Compound & Case & Functional & Remark & Result \\
\hline
amorphous Ga-Zn oxide (Ga:Zn = 5:1) & O atom (bonded to 2 Ga and 1 Zn; 2.64 Å from the defect) at interstitial H (charge -1; as H on metal; nearest metals Ga at 1.6 Å, Ga at 2.4 Å, Ga at 2.9 Å, Ga at 3.0 Å and Zn at 3.1 Å) & HSE06 on r²SCAN geometries & such values missed their lab check; a learned potential made the glass; usually not the lowest form at this charge & oxygen-17 quadrupolar coupling C_Q 5.40 MHz \\
elementary step CH$_{2}$NC* → CH$_{2}$* + CN* on the Ru/Si-terminated (110) surface of RuSi in the CsCl structure type & - & r²SCAN+rVV10//rev-vdW-DF2 & not checked against measurements & reaction energy with each species adsorbed separately 0.24 eV \\
Ta(NH$_{2}$)* + HBr* formation from Ta(HBr)(NH$_{2}$)* on the (10-11) plane of ε-TaN with a terminating N layer & - & harmonic transition-state theory on optB88-vdW//rev-vdW-DF2 & the same calculation in rev-vdW-DF2 missed its lab check on barriers & log10 of the forward rate constant in s⁻¹ at 200 °C 8.1; log10 of the forward rate constant in s⁻¹ at 300 °C 9.0; log10 of the forward rate constant in s⁻¹ at 400 °C 9.7; log10 of the reverse rate coefficient in s⁻¹ per surface site at 300 °C, for unit coverages of the reacting species 7.9 \\
low-cristobalite SiO$_{2}$(101) (single-silanol coverage: 4.9 nm⁻²) & band of the bend of OH bonded to Si (mixed with the Si-O stretch of OH bonded to Si; the lower in wavenumber of 2 such; 4 modes per cell) at the reacting site before the step O-H* + SiMe3Cl → O-SiMe2Cl* + CH4, 1.6 nm² surface cell & GGA-PBEsol & not checked against measurements & infrared intensity I$_{⊥}$ (per cell, field perpendicular to the surface plane) 320 km/mol \\